At the HSE06 (partly with r²SCAN force constants) + T-matrix and Boltzmann transport level, P<sub>Si</sub> in beta-Si<sub>3</sub>N<sub>4</sub> (defects of charge +1 at 1×10²⁰ cm⁻³, no scattering by free electrons or holes, mean over crystal directions) (remark: the same calculation in r2SCAN missed its lab check on dopants that give free carriers; the defect's scattering is probably a little low; this method makes the pure crystal's conductivity far too high) shows an additional thermal resistivity at 300 K of 0.46 m K/kW.